MgSnO3 [R3c], -3% uniaxial strain along [0001], other dimensions held / rigid-ion Morse (force field) / lowest optical-branch frequency at the BZ center (negative for an imaginary mode): 198.6 cm^-1